First-principles data

| Compound | Symmetry | Method | Result | experiment |
|---|---|---|---|---|
| Ni₃ScO₃N | Pm-3m, No. 221 | r2SCAN | density 6.17 g/cm^3; cohesive energy 5.35 eV per atom | - |
| lithium nickel oxide (LiNiO₂) | P2₁/c, No. 14 | r2SCAN+U | density 4.84 g/cm^3; decomposition energy (negative if stable) 4 meV/atom | LiNiO2 (rhombohedral CsCl2I type, R-3m): density 4.81 g/cm³ |
| GdTa₂B₆ | P6/mmm, No. 191 | PBE | density 10.74 g/cm^3; decomposition energy (negative if stable) 66 meV/atom; cohesive energy 7.02 eV per atom; N(EF) 0.26 per eV per atom | - |
| sodium stannate (Na₂SnO₃) | C2/m, No. 12 | r2SCAN+rVV10 | density 4.97 g/cm^3; decomposition energy (negative if stable) -118 meV/atom; cohesive energy 4.36 eV per atom | - |
| CrV₃Se₄ | P2/m, No. 10 | r2SCAN | density 5.84 g/cm^3; decomposition energy (negative if stable) 29 meV/atom; cohesive energy 4.40 eV per atom | - |
| LaMo₂Re₂Si₂ | Cmmm, No. 65 | r2SCAN | density 9.98 g/cm^3; decomposition energy (negative if stable) 73 meV/atom; cohesive energy 6.03 eV per atom; N(EF) 0.43 per eV per atom | - |
| Cs3Bi2Br9 | P-3m1 | r2SCAN | density 4.58 g/cm^3; cohesive energy 2.76 eV per atom | density 4.65 g/cm³ |
| Eu2OI2 | P-3m1 | r2SCAN+rVV10 | density 6.62 g/cm^3; decomposition energy (negative if stable) 245 meV/atom; cohesive energy 4.25 eV per atom; N(EF) 0.23 per eV per atom | - |